{"formula": "tetragonal Hf₂Hg", "sg": "I4/mmm", "xc": "r2SCAN meta-GGA", "remark": "metallic, and in good metals electrons carry most of the heat", "ratio of bulk modulus to shear modulus": 2.20, "vl [km s⁻¹]": 3.71, "shear wave velocity [km s⁻¹]": 1.97, "average speed of sound [km s⁻¹]": 2.20, "Debye temperature (ΘD) [K]": 236, "minimum lattice thermal conductivity [W/(m·K)]": 0.55}
{"formula": "NbO2", "sg": "Pbca", "xc": "r2SCAN meta-GGA", "average Bader volume of O [Å^3]": 11.3}